Computed values

crystal, symmetry, case, theory, remark, result
4H-silicon carbide, -, "beryllium-gallium pair (BeSi–GaSi), 4H polytype, charge 0, spin 1/2, on the hexagonal site of Si and the hexagonal site of Si, about C1 symmetry, nucleus: C with 3 Si at 1.85 to 1.87 Å and 1 Be at 1.89 Å, with the most spin", DFT-HSE06, not fully relaxed; probably depends on the cell's size, carbon-13 contact hyperfine coupling 17.7 MHz; dipolar ¹³C hyperfine coupling constant T (A∥ = a_iso + 2T) 17.3 MHz; net unpaired spin inside the atomic Voronoi polyhedron 0.169 electrons; s contribution to the site's PAW-sphere spin magnetisation 0.006 electrons; PAW-sphere p spin population of the atom 0.098 electrons
gaseous CS2, -, name: carbon disulfide, G0W0@ωB97X-D3(BJ)//ωB97X-D3(BJ), -, "IE of occupied level 1, numbered from the top with degenerate levels merged 10.1 eV; IE of occupied level 2, numbered from the top with degenerate levels merged 13.5 eV; IE of occupied level 3, numbered from the top with degenerate levels merged 14.7 eV; IE of occupied level 4, numbered from the top with degenerate levels merged 16.8 eV"
MgZn₃Se₄, P4̄3m, "gold atom occupying a zinc lattice site (AuZn), chemically ordered alloy", DFT-HSE06, a lower state may be missing; a further charge may be stable, highest thermodynamically stable charge state 1 e; lowest stable charge state -1 e
an α-In2Se3-type monolayer of Al2SeTe2 (Te-Al-Se-Al-Te from the bottom), -, "relaxed from a polar start, fourfold metal below and sixfold above", r²SCAN+rVV10, not checked against measurements, vertical distance between the topmost and bottommost atoms 6.50 angstrom; signed height of the middle anion over the average metal z 0.394 angstrom; out-of-plane 2D polarization (positive upward) -13.49 pC/m; voltage of the top-side vacuum with respect to the bottom-side vacuum -1.523 V
"bare tetragonal SrTiO3(001), TiO2-ended", -, "ordered monolayer of the phosphonic acid C6H7O3P (R-PO(OH)2 → RPO3H* + H*, R = phenyl, H* on a surface anion), Γ = 3.3 molecules nm⁻², 1/cell", rev-vdW-DF2, -, number of adsorbate–surface bonds averaged over the molecules 2 per molecule; mean bond length between adsorbate O and surface Ti 2.00 angstrom
non-crystalline In-Zn oxide of metal composition In:Zn = 1:1, -, "O atom (bonded to 3 In at 2.09 to 2.17 Å), quenched, defect-free, sample ID 5", HSE06 on r²SCAN geometries, such values missed their lab check; a learned potential made the glass, ¹⁷O C_Q -3.87 MHz
product complex of the gas-phase ligand exchange Sb(N(CH3)2)3 + Si2H6 → SbH(N(CH3)2)2 + CH3N(CH3)SiH2SiH3, -, S = 0, ωB97X-D3(BJ), -, relative entropy at 298 K and 1 bar (vs. separated reactants) -173.4 J/(mol K); q_Hirshfeld (first reactant fragment) 0.03 e
HfZrO4, Pc, "Sc on Hf's site next to Ta on Hf's site, polar orthorhombic phase, Hf and Zr in alternate (001) planes, charge +1, spin 1/2, about C1 symmetry, nucleus: Zr with 7 O at 2.02 to 2.27 Å, 2.27 Å from the atom with the most spin", DD-PBE0 on HSE06 geometries, the isotropic part is numerically unsure by about 3 MHz; the isotropic part lacks core polarization, a_iso(⁹¹Zr) 7.35 MHz
"Zn-substituted AlP (F-43m, 3.12% Zn occupancy on the Al site, 7.6×10²⁰ cm⁻³)", -, "neutral dopants arranged periodically, fixed undoped r2SCAN cell, without spin-orbit interaction", HSE06 on r²SCAN geometries, this method missed its lab check, "m_opt (pristine host, rigid-band model, equal hole density) 0.616 m₀; unscreened intraband plasma energy ħω_p of the dopant-free host with the Fermi level rigidly shifted to the same hole density 1.30 eV"
alpha-alumina, R3̄c, "tantalum atom occupying an aluminum lattice site (TaAl), charge 0, spin 1, about C3 symmetry, nucleus: Ta with 6 O at 2.04 to 2.12 Å, part of the defect and with the most spin", r²SCAN on HSE06 geometries, "transition-metal guests' couplings missed their lab check; the orbital term is left out, and may be large; the isotropic part lacks core polarization; in a test radical the isotropic part was over 25% off the all-electron value", dipolar hyperfine coupling constant of ¹⁸¹Ta (T in A∥ = a_iso + 2T) -26.9 MHz
a-InGaZnO₄ obtained at a quenching rate of 270 K ps⁻¹, -, "O atom (neighbours Zn at 1.96 Å (which has 4 O), Zn at 2.02 Å (4 O), Zn at 2.06 Å (4 O), In at 2.22 Å (5 O)), defect-free, melt-quenched sample 6, broadened by 1 eV, energy scale aligned to the experimental peak of ZnO", LAK with a full core hole on r²SCAN geometries, not checked against measurements; a learned potential made the glass, maximum cross-section σ_max of the 1st of 3 O K-edge absorption peaks 1.21 Mb; peak absorption cross section at the oxygen K edge (2nd peak out of 3) 0.63 Mb; O K-edge absorption cross section at the 3rd of 3 peaks 0.43 Mb
β-Si3N4(0001) with 6.0 F and 6.0 NH per nm², -, "etch step (*N)SiF3 + H2O(g) → *NH + SiF3(OH)(g) (H2O breaking the last Si-N back bond; once the site has reacted with 2 HF), 1.50 nm² cell", RPBE//r²SCAN+rVV10, not checked against measurements, "ΔE_ads prior to reaction (< 0 when bound) -0.11 eV; E(separated products) − E(separated reactants) -0.99 eV; reaction energy ΔEr (free reactants to adsorbed products, desorption excluded) -0.79 eV; desorption energy E_des of the volatile product -0.20 eV"